Within r²SCAN+rVV10, Sr4LaTe5 [I4/mmm] is found to have a lowest plasma frequency of any direction of 0.68 eV, a highest plasma frequency of any direction of 2.45 eV, a plasma frequency along a of 2.45 eV, a plasma frequency along b of 2.45 eV, a plasma frequency along c of 0.68 eV and a root-mean-square Fermi velocity of 5.24 10⁵ m/s.
Within HSE06+D3, In2Se5 [C2/m] is found to have a computed least direct gap of 1.71 eV, a computed band gap with spin-orbit coupling of 1.41 eV, a density of 5.81 g/cm³ and an energy above competing phases of 60 meV/atom.